Task: estimate the r²SCAN result for Na on Si's site in beta-Si3N4 (P63/m) (charge -3).
Answer: Na–N distance to the 2 nearest N neighbors 2.05 angstrom, stretching force constant between sodium and each of its 2 nearest nitrogen atoms 8.7 eV/Å², interatomic distance r(Na–N) to the 3rd closest N atom 2.07 angstrom, Na–N stretching force constant for the 3rd nearest N atom 8.1 eV/Å², 4th shortest Na–N interatomic distance 2.08 angstrom and k_stretch(Na–N) for the 4th nearest N 7.7 eV/Å²

Q: What does r2SCAN+rVV10 give for the etch step (*O)2Si(OH)2 + H2O(g) + H2O(g) → (*O)Si(OH)3 + *OH + H2O(g) (H2O breaking the Si-O back bond, with a second H2O as the proton's relay) on OH-covered amorphous SiO2 (4.1 nm⁻²) (four-coordinate silicon site, initial bond distances to oxygen 1.60, 1.63, 1.64 and 1.64 Å, 1.45 nm² cell) (remark: one patch of a glass that a learned potential made; one site of one small amorphous model; the surface is metastable, as it has a lower form)?
A: The lower limit of the imaginary vibrational frequency at the transition state is 250 cm-1.

Q: What does r2SCAN+rVV10 on rescaled r2SCAN geometries give for a V(Al)⁰ center in AlOs (Pm-3m) (reconstructed defect, one osmium atom vacating its site to become an antisite on the aluminum sublattice, elemental reference state for the missing Al) (remark: not checked against measurements)?
A: The ΔEf is 3.31 eV.

Q: What does r2SCAN-D4//ωB97X-D3(BJ) give for the gas-phase dissociative electron attachment e⁻ + Sn(NEtMe)3 → Sn(NEtMe)2 + NEtMe⁻ (remark: not checked against measurements)?
A: The thermochemical threshold at 0 K is 0.26 eV.

Q: What does r2SCAN+rVV10//rev-vdW-DF2 give for solid Ga2(C8H15N2)2(Et)4 (C8H15N2 has SMILES CCC(C)N=C1CCC[N-]1) (molecular solid, P21/c, 2 f.u. per primitive cell, assumed isostructural with the aluminum analogue) (remark: the same calculation in rev-vdW-DF2 missed its lab check on differences between like compounds; melting and decomposition are ignored)?
A: The log10(p_vap/Pa) at 25 °C is -4.0, the log10(p_vap/Pa) at 75 °C is -0.8, the log10(p_vap/Pa) at 125 °C is 1.6, the log10(p_vap/Pa) at 175 °C is 3.4 and the temperature for a sublimation pressure of 1 Torr is 411 K.

Task: estimate the DD-PBE0 result for N on O's site in amorphous In-Ga-Zn oxide (In:Ga:Zn = 3:1:1) (at an O site originally bonded to Ga at 2.00 Å, In at 2.19 Å, In at 2.32 Å, In at 2.34 Å) (remark: a learned potential made the glass; not checked against measurements, and a related check on crystals missed; a single hole may be bound too weakly; one site in one model).
Answer: trap depth Ec − Et (+1/0) 1.02 eV, trap depth Ec − Et (0/-1) 1.22 eV, trap level Et − Ev (+1/0) 2.15 eV and trap level Et − Ev (0/-1) 1.95 eV

Task: estimate the GGA-PBEsol result for interstitial H at the Σ5 (310)[001] symmetric tilt grain boundary in CsCl-type RuAl (one solute atom per 0.84 nm²) (remark: not checked against measurements).
Answer: ΔW_sep per solute atom (Rice-Wang), as-cleaved solute site, negative for embrittlement -0.59 eV

Q: What does HSE06 on r2SCAN geometries give for an In atom (bonded to 5 O; to 6 O without the defect; 2.41 Å from the defect) at an O vacancy holding one H (charge +1; as H on metal; the missing O was bonded to 2 In and 2 Zn; nearest metals Zn at 1.9 Å, In at 2.0 Å, In at 2.4 Å, Zn at 2.5 Å and Zn at 3.8 Å) in amorphous InGaZnO4 (remark: such values missed their lab check, which had only other elements; a learned potential made the glass; the sign means little, as η is near 1)?
A: The nuclear quadrupole interaction constant C_Q(¹¹⁵In) is -257 MHz.

Task: estimate the GGA-PBEsol result for a CuInP2S6 monolayer (CuInP2S6-type) (in a form that is antipolar, with alternate rows of cells reversed, on the polar form's lattice) (remark: not checked against measurements).
Answer: relative energy (polar phase taken as zero) -22.2 meV per 10-atom cell

Q: What does r²SCAN give for an O atom (bonded to 3 Ti at 2.08 to 2.16 Å, 1 Al at 2.11 Å and 1 Hf at 2.15 Å; bonded to the added Al; 1.2 Å outside the electrode's outer plane that the polarization points towards) at Al on N's site (in the electrode's outer plane that the polarization points towards) in a stack of orthorhombic Hf0.5Zr0.5O2 between TiN(111) electrodes with 5.6 more O per nm² (remark: one small model of the interface; the oxide has a head-to-head domain wall; includes a wider rearrangement of the stack; atoms move off their sites)?
A: The topological (Bader) charge of O in the ground state is -1.50 e.

Task: estimate the transition-state theory on r2SCAN+rVV10 result for one triplet O2 molecule in a-Al2SiO5 (remark: not checked against measurements; a learned potential made the glass; the search can miss sites where the gas takes an electron or reacts; uncertain by an order of magnitude or more; a real film may be far more permeable).
Answer: log10 of the permeation coefficient in mol/(m·s·Pa) (low-pressure limit, 25 °C, median of 5 cells) -56.6, log10 of the permeation coefficient in mol/(m·s·Pa) (low-pressure limit, 200 °C, median of 5 cells) -41.5, log10 of the permeation coefficient in mol/(m·s·Pa) (low-pressure limit, 400 °C, median of 5 cells) -33.7 and log10 of the permeation coefficient in mol/(m·s·Pa) (low-pressure limit, 900 °C, median of 5 cells) -25.8

Q: What does rev-vdW-DF2 give for Li single atom + V_S(top) + V_S(bottom), same column, in free-standing 1H-TaS2 monolayer (at its landing site) (remark: the same calculation in r2SCAN+rVV10 missed its lab check)?
A: The perpendicular distance from the mid-plane of the sheet is 2.70 angstrom.

Task: estimate the vdW-DF2 result for Pt(111) with adsorbed NH2 and no other surface species or termination layer (adsorbed as the whole molecule, 0.94 per square nanometre).
Answer: shortest adsorbate–surface N–Pt distance 2.13 angstrom

Task: estimate the transition-state theory on ωB97M-V//PBE0-D3(BJ) result for the gas-phase reaction BCl2(NEt2) → BCl2(NHEt) + C2H4 (remark: not checked against measurements).
Answer: log10 of the first-order rate coefficient at the high-pressure limit, in s⁻¹, at 200 °C -24.0, log10 of the first-order rate coefficient at the high-pressure limit, in s⁻¹, at 300 °C -17.3 and log10 of the first-order rate coefficient at the high-pressure limit, in s⁻¹, at 400 °C -12.6

Task: estimate the transition-state theory on optB88-vdW//r2SCAN+rVV10 result for Mo(CO)6 adsorbed on a full inhibitor layer of aniline (bound by aniline → C6H6N* + ½ H2; 2.6 per nm²), less one molecule per cell, on pristine Mo(110) (1.54 nm² supercell) (remark: not checked against measurements; with estimated vibrations).
Answer: lg(k_des/s⁻¹), molecular desorption, T = 150 °C 11.3

Q: What does detailed balance with unit sticking on r2SCAN+rVV10//rev-vdW-DF2 give for NiI2(ads) on Ni(111) (remark: the same calculation in rev-vdW-DF2 missed its lab check on binding energies)?
A: The log₁₀ of the desorption rate coefficient in s⁻¹ at 200 °C is -26.6, the log₁₀ of the desorption rate coefficient in s⁻¹ at 300 °C is -19.0 and the log₁₀ of the desorption rate coefficient in s⁻¹ at 400 °C is -13.6.